Task: estimate the rev-vdW-DF2 result for an ordered monolayer of the carboxylic acid C7H6O2 (R-COOH → RCOO* + H*, R = phenyl, H* on a surface anion) on bare β-Ga₂O₃(010) (1.46 molecules/nm², 1 per cell) (remark: this kind of calculation missed its lab check; such changes were mostly too negative).
Answer: change in work function on coating (the step in the vacuum level, with no band bending) -1.49 eV

Task: estimate the BEEF-vdW on rev-vdW-DF2 geometries result for an ordered monolayer of C6H6O (R-OH → RO* + ½ H2, R = phenyl) on bare Mo(110) (4.77 molecules per nm², 2 per cell) (remark: this kind of calculation missed its lab check; such changes were mostly too negative).
Answer: change in work function on coating -1.41 eV

Q: What does BEEF-vdW on rev-vdW-DF2 geometries give for an ordered monolayer of the amine C12H27N (R-NH2 → RNH2*, R = dodecyl) on bare Pt(111) substrate (4.28 molecules/nm², 2 per cell) (remark: this kind of calculation missed its lab check; such changes were mostly too negative)?
A: The change in work function on coating is -3.35 eV.

Task: estimate the BEEF-vdW on rev-vdW-DF2 geometries result for an ordered monolayer of the thiol C10H5F17S (R-SH → RS* + H*, R = 1H,1H,2H,2H-perfluorodecyl, H* on a surface anion) on bare tetragonal SrTiO3(001), TiO2-ended (2.2 molecules/nm², 2 per cell) (remark: this kind of calculation missed its lab check; such changes were mostly too negative).
Answer: change in work function on coating (the step in the vacuum level, with no band bending) 0.66 eV

Task: estimate the BEEF-vdW on rev-vdW-DF2 geometries result for an ordered monolayer of the carboxylic acid C13H10O2 (R-COOH → RCOO* + H*, R = biphenyl-4-yl, H* on a surface anion) on pristine (101̄0) face of GaN (2.43 molecules/nm², 2 per cell) (remark: this kind of calculation missed its lab check; such changes were mostly too negative).
Answer: change in work function on coating (the step in the vacuum level, with no band bending) -1.15 eV

Q: What does r2SCAN+rVV10 on rev-vdW-DF2 geometries give for an ordered monolayer of the amine C18H39N (R-NH2 → RNH2*, R = octadecyl) on bare β-Mo₂N(001) (3.69 molecules/nm², 2 per cell) (remark: this kind of calculation missed its lab check; r2SCAN+rVV10's magnetism here may be an artefact; such changes were mostly too negative)?
A: The change in work function on coating is -2.06 eV.

Q: What does optB88-vdW on rev-vdW-DF2 geometries give for an ordered monolayer of the thiol C6HF5S (R-SH → RS* + ½ H2, R = pentafluorophenyl) on bare Ru(0001) substrate (3.17 molecules/nm², 2 per cell) (remark: this kind of calculation missed its lab check; such changes were mostly too negative; noisy by about 0.05 eV; a ring has leant over, and binds through its carbons)?
A: The change in work function on coating is 0.22 eV.

Q: What does rev-vdW-DF2 give for an ordered monolayer of the alkene C6H12 (C-H* + R-CH=CH2 → C-CH2CH2R*, R = butyl) on H-covered diamond(111) with one H per top C site (5.21 molecules/nm², 2 per cell) (remark: this kind of calculation missed its lab check; such changes were mostly too negative)?
A: The change in work function on coating (the step in the vacuum level, with no band bending) is -0.46 eV.

Task: estimate the r2SCAN+rVV10 on rev-vdW-DF2 geometries result for an ordered monolayer of the phosphonic acid C6H7O3P (R-PO(OH)2 → RPO3H* + ½ H2, R = phenyl) on bare Ag(111) (3.97 molecules per nm², 2 per cell) (remark: this kind of calculation missed its lab check; such changes were mostly too negative).
Answer: change in work function on coating -0.62 eV

Q: What does rev-vdW-DF2 give for an ordered monolayer of the alkene C12H7F17 (Si-H* + R-CH=CH2 → Si-CH2CH2R*, R = 1H,1H,2H,2H-perfluorodecyl) on Si(110):H (1 H per topmost Si) (2.39 molecules/nm², 1 per cell) (remark: this kind of calculation missed its lab check; such changes were mostly too negative)?
A: The change in work function on coating (the step in the vacuum level, with no band bending) is -0.24 eV.

Q: What does optB88-vdW on rev-vdW-DF2 geometries give for an ordered monolayer of the carboxylic acid C7HF5O2 (R-COOH → RCOO* + ½ H2, R = pentafluorophenyl) on bare W(110) (4.04 molecules per nm², 2 per cell) (remark: this kind of calculation missed its lab check; such changes were mostly too negative; noisy by about 0.05 eV)?
A: The change in work function on coating is 0.02 eV.

Task: estimate the r2SCAN+rVV10 on rev-vdW-DF2 geometries result for an ordered monolayer of the alcohol C4H10O (R-OH → RO* + ½ H2, R = butyl) on bare Rh(111) substrate (4.02 molecules/nm², 1 per cell) (remark: this kind of calculation missed its lab check; such changes were mostly too negative).
Answer: change in work function on coating -1.97 eV